{"formula": "lithium magnesium iron oxide LiMgFeO3", "sg": "Imm2, no. 44", "xc": "PBEsol", "remark": "doubtful: it relaxed to a cell whose proportions differ from the given one's by over 8%", "mean electron mass [electron masses]": 2.68}
{"formula": "potassium gallium bismuth hydride KGaBiH", "sg": "P3m1, no. 156", "xc": "r2SCAN", "remark": "doubtful: the gap is so narrow that the bands may be inverted", "mean electron mass [electron masses]": 0.02}
{"formula": "SiP2O6F2", "sg": "P-3", "xc": "r2SCAN+D3(BJ)", "mean electron mass [electron masses]": 0.54}
{"formula": "calcium lead telluride CaPbTe2", "sg": "P4/mmm, no. 123", "xc": "TPSS", "mean electron mass [electron masses]": 0.14}